DFT results

The (010) surface plane of monoclinic ordered In₀.₈Al₀.₂As₀.₆Sb₀.₄ in No. 8 (6.5 Å thick) was studied in DFT (LDA) (remark: doubtful: it includes the strain energy of another functional's geometry), where its E_surf equals 0.67 J m⁻².
Within vdW-DF3-opt2, the (110) surface plane of cubic NbRhCuIn in No. 216 (11.1 Å thick) is found to have a calculated electronic band gap of 0.00 eV.
Co3Pd in Pm-3m was studied in MACE-MPA-0 (machine-learned potential), where its incompressibility equals 188 GPa.
The (100) surface plane of tetragonal InAl₂NP₂ in No. 119 (3.7 Å thick) was studied in r²SCAN+SOC, where its conduction band minimum below the vacuum level equals 3.60 eV.
La3Pt2AuIn3 in P-62m was studied in DFT-PBEsol, where its mean atomic volume equals 23.6 Å³ per atom.
monoclinic Ba₃ScAlBi₄ in No. 8 was studied in MS0 (remark: doubtful: it includes the strain energy of another functional's geometry), where its enthalpy of mixing ΔH_mix from the C2/m end members Ba₃Sc₂Bi₄ and Ba₃Al₂Bi₄ equals -18.89 meV atom⁻¹.
W-site Sn (site 1 of 2) in hexagonal Ta₃W₄N₇ in No. 187 (25% Sn doping) was studied in DFT-PBEsol, where its density of electronic states g(E) within roughly 0.4 eV on either side of the Fermi level equals 0.299 states/eV per atom.
Within DFT-PBEsol, a neutral Ge self-interstitial in hexagonal BaRh₆Ge₄ in No. 187 (33-atom host supercell, chemical potentials taken from the elemental phases) is found to have a formation energy E_f of 3.14 eV.
Au substituting for Ag in Sc2AgAl2 in P4/mbm (1 in 6) was studied in SevenNet-l3i5 (machine-learned potential), where its energy of substitution equals -1.00 eV.
Nb-site In in monoclinic niobium tetratelluride (NbTe₄) in No. 15 (1 out of 6) was studied in BLYP (remark: doubtful: it includes the strain energy of another functional's geometry), where its energy of substitution equals 1.86 eV.
A neutral vacant O site in trigonal BaOsTeO₆ in No. 149 (calculated in a cell of 27 atoms) was studied in DFT-HSE06 (remark: doubtful), where its calculated largest energy gap near the Fermi level equals 0.847 eV.
Sc-site Ge in rocksalt scandium monoselenide in No. 225 (1 out of 16) was studied in DFT-HSE06, where its density of electronic states g(E) within roughly 0.4 eV on either side of the Fermi level equals 0.454 states/eV per atom.
hexagonal SrPd₂Al in No. 194 was studied in PET-OMAD-S (machine-learned potential), where its elastic modulus C44 equals 20.74 GPa, its Poisson's ratio (Voigt–Reuss–Hill average) equals 0.299, its polycrystalline longitudinal sound velocity equals 3.831 km/s, its shear sound speed (polycrystalline) equals 2.052 km/s and its Debye temperature (elastic) equals 246.1 K.
CaMg5Pt6 in Cmmm was studied in DFT-r2SCAN, where its lattice parameter a equals 4.264 Å, its b lattice parameter equals 12.82 Å and its unit-cell edge length c equals 7.143 Å.
Within DFT-r2SCAN, La2InGe2 in P4/mbm is found to have a density of electronic states g(E) within roughly 0.4 eV on either side of the Fermi level of 0.436 states/eV per atom.
Within DFT (LDA), Ti substituting for Hf in HfZrZn4 in F-43m (1 in 4) (remark: doubtful) is found to have an energy of substitution of 0.03 eV.
The (0001) surface of Ir in P63/mmc (4.4 Å film) was studied in DFT-PBEsol, where its density of electronic states g(E) within roughly 0.2 eV on either side of the Fermi level equals 1.503 states/eV per atom.
Within DFT-r2SCAN, Sn-site In (site 1 of 2) in tetragonal Pd₁₂AgSn₃ in No. 123 (1 out of 6) is found to have a density of electronic states g(E) within roughly 0.4 eV on either side of the Fermi level of 0.678 states/eV per atom.
Within HSEsol, tetragonal BaGe₂P₂ in No. 105 is found to have a calculated largest energy gap near the Fermi level of 1.143 eV and a calculated highest occupied to lowest unoccupied eigenvalue gap of 1.143 eV.
Within BEEF-vdW, a neutral Pd vacancy in SrPd2In in R-3m (32-atom cell, from the pure elements) (remark: doubtful: it includes the strain energy of another functional's geometry) is found to have a formation energy E_f of 0.86 eV.
Within rMS-RPBEl, Ag2SeO4 in Fddd is found to have a calculated electronic band gap of 0.86 eV.
Au-site Pb in trigonal AcAuAsH in No. 156 (1 out of 8) was studied in r²SCAN+rVV10, where its calculated highest occupied to lowest unoccupied eigenvalue gap equals 0.000 eV.
Within DFT-r2SCAN, Ca2AgIn in Fm-3m is found to have a density of electronic states g(E) within roughly 0.2 eV on either side of the Fermi level of 0.607 states/eV per atom, an avg. Fermi velocity v_F of 6.853 10⁵ m/s, a Voigt–Reuss–Hill shear modulus of 19.15 GPa, a Hill Young's modulus E_H of 49.47 GPa, an elastic modulus C11 of 50.84 GPa and an elastic modulus C12 of 33.97 GPa.
Within DFT-r2SCAN, the (101) surface plane of tetragonal Zr₈Au in No. 139 (11.6 Å thick) is found to have an electron work function of 3.49 eV.
The (110) surface of RuAl8 in I4/mmm (11.9 Å film) was studied in DFT-PBEsol, where its E_surf equals 1.21 J m⁻².
Within DFT-PBEsol, cubic In₆AlGaPtO₈ in No. 216 is found to have an E_f of -1.65 eV/atom.
Sb-site Sn (4-fold site) in tetragonal La₂IrNi₄Sb₃ in No. 115 (16.7% Sn doping) was studied in DFT-r2SCAN, where its density of electronic states g(E) within roughly 0.4 eV on either side of the Fermi level equals 0.875 states/eV per atom.
The (112̄0) surface plane of rhombohedral BaLa₂Co in No. 160 (4.1 Å thick) was studied in HSEsol (remark: doubtful), where its electron work function equals 2.63 eV.
Within DFT-HSE06, monoclinic ordered In₀.₂Al₀.₆Ga₀.₂P₀.₆As₀.₄ in No. 8 is found to have a calculated electronic band gap of 2.21 eV.
The (11-20) surface of Cd2HgZn2Se5 in R3m (8.3 Å film) was studied in DFT-HSE06, where its calculated direct gap E_g,dir equals 2.119 eV.
Within DFT-r2SCAN, a neutral vacant Cd site (site 2 of 2) in trigonal Mg₃Cd₂ZnSe₆ in No. 156 (calculated in a cell of 48 atoms) is found to have a mean outward relaxation of the nearest neighbours around the defect of -0.149 Å and a maximum atomic displacement in the host lattice of 0.201 Å.
The (11-20) surface of SrPtZn in P-6m2 (4.3 Å film) was studied in DFT-r2SCAN, where its E_surf equals 0.85 J m⁻².